First-principles data

compound	space group	case	theory	remark	result
gas-phase dissociative electron attachment e⁻ + Pt(OH)(dmap) → Pt(dmap) + OH⁻	-	dmap: 1-dimethylamino-2-propoxo	r²SCAN-D4//ωB97X-D3(BJ)	not checked against measurements	thermodynamic threshold energy at 0 K 2.54 eV
wurtzite GaN	P63mc	Mo on Ga's site, charge +1, spin 1, about C3v symmetry, nucleus: Ga with 4 N at 1.93 to 1.99 Å, 3.17 Å from the atom with the most spin, mean of 3 alike	HSE06	-	CQ(⁶⁹Ga) 16.3 MHz; EFG asymmetry (Vxx − Vyy)/Vzz 0.49; spin-up minus spin-down electron count in the atom's Voronoi cell 0.011 electrons; s-orbital spin population in the atom's PAW sphere 0.005 electrons; l = 1 component of the spin population in the atom's PAW sphere 0.007 electrons; Nd↑ − Nd↓ in the atom's PAW sphere 0.001 electrons
the gas-phase ligand exchange TaH3F2 + SiH4 → TaH4F + SiH3F	-	-	PBE0-D3(BJ)//ωB97X-D3(BJ)	not checked against measurements	heat of reaction ΔH at 298 K 113.5 kJ mol⁻¹
reaction Al(CH3)3* → Al(CH3)2* + CH3* on Al/Ni-terminated NiAl(110) precovered with 3.2 PF3 per nm²	-	lateral cell area: 0.94 nm²	harmonic transition-state theory on optB88-vdW//rev-vdW-DF2	the same calculation in rev-vdW-DF2 missed its lab check on clean surfaces' barriers	log10 of the reverse rate coefficient in s⁻¹ per surface site at 300 °C, for unit coverages of the reacting species 7.8; log10(reaction probability per collision from the gas) at 300 °C, site blocking by the layer ignored -3.5
clean β-Si3N4(0001) surface	-	N atom (bonded to C and W, and to Si of the surface) of intact adsorbed W(NtBu)2(NMe2)2, surface concentration Γ = 0.67 nm⁻²	r²SCAN on r²SCAN+rVV10 geometries	the surface is metastable, as it has a lower form; partly dissociated, with a bond stretched by over 18%; less sure, as electrons probably drifted into a level that the hole pulls down	Bader charge of N with the core hole (hole charge included) -1.34 e; change in adsorbate Bader electron population from the ground state to the core-hole state (overestimates electron transfer) 0.32
Hf0.5Zr0.5O2/SiO2 on Si(001)	-	O atom (bonded to 3 Zr at 2.04 to 2.48 Å; 2.4 Å from the defect's centre; 3.7 Å into the amorphous Hf0.5Zr0.5O2 from the SiO2/Hf0.5Zr0.5O2 interface nearest the channel's lower face) at an O vacancy (charge 0; 2.8 Å into the amorphous Hf0.5Zr0.5O2 from the SiO2/Hf0.5Zr0.5O2 interface nearest the channel's lower face) in a stack	r²SCAN ΔSCF on HSE06 geometries	atoms' shifts narrowly missed their lab check; one small model of the interface; without the defect, a final state kept from drawing electrons into an empty level; a final state kept from drawing electrons into an empty level	ΔEB(O 1s) relative to the same atom in the defect-free system -0.06 eV
fivefold site of ScF3(100)	-	reaction Sc(dmae)3* → Sc vacancy + Sc(dmae)3(g) (dmae = 2-dimethylaminoethoxide) at a top Sc atom (originally bonded to 5 F), A = 1.62 nm² per surface cell	rev-vdW-DF2//r²SCAN+rVV10	not checked against measurements; crowded by its periodic images; includes a rearrangement of the surface; the vacancy's form may be peculiar to r2SCAN+rVV10	E_des of the etch product 6.20 eV
ZnTe	#216	Zn vacancy (V_Zn), spin state with total moment 0 μB for defect charge 0 and 1 μB for defect charge -1	DD-r²SCAN	the spin is unsure	generalised configuration coordinate offset ΔQ between the 0 and -1 charge states 14.27 amu^½ Å; largest single-atom relaxation between charge states 0 and -1 0.72 Å
SrZrO3 perovskite (1 Sc replacing Zr, 1 H interstitial, 8-f.u. cell)	-	minimum-energy configuration among those sampled, fully optimized, P1 symmetry, a ≤ b ≤ c in pseudocubic notation	PBEsol	not checked against measurements; the cell is polar, so this may be a frozen ferroelectric's response; includes local shifts around the defects	ionic polarisation using formal charges 2.1 μC cm⁻²
Mo(110), with half a layer of O in threefold hollows (2×1)	-	C atom (in C4H10N; bonded to 3 H and C; C-C 1.52 Å) of reacted Hf(NEt2)4 (split into C12H30HfN3 (on O) and C4H10N (on Mo)), coverage 0.55 per nm²	PBEsol ΔSCF on r²SCAN+rVV10 geometries	its lab check passed, but had no case like this; other products may be lower	C 1s core-level binding energy relative to EF (calibrated against one experimental peak) 284.58 eV
bixbyite Y2O3	-	Al-for-Y substitution (Al_Y), charge +2, spin 1, on the Y site with 6 O at a mean 2.28 Å, about C2 symmetry, nucleus: O with 3 Y at 2.24 to 2.34 Å, with the most spin, mean of 2 alike	DD-PBE0 on HSE06 geometries	-	isotropic ¹⁷O hyperfine constant A_iso -21.4 MHz; anisotropic ¹⁷O hyperfine coupling constant b (A∥ = a + 2b) -61.3 MHz; e²qQ/h for ¹⁷O -14.9 MHz; spin-up minus spin-down electron count in the atom's Voronoi cell 0.830 electrons
intermediate 2 of the aqueous Si(NH2)2(OH)-NHSiH3 + OH⁻ reaction (silicon nitride cluster model, Si–N cleavage)	-	6 further explicit waters, etchant at 1 mol/L, associative path; at this point: adduct	ωB97M-V/SMD//B3LYP-D4	-	Si–N(leaving group) Wiberg bond index 0.70; partial charge on the central Si from IAO population analysis 1.75 e; intrinsic atomic orbital (IAO) charge of the departing nitrogen -1.17 e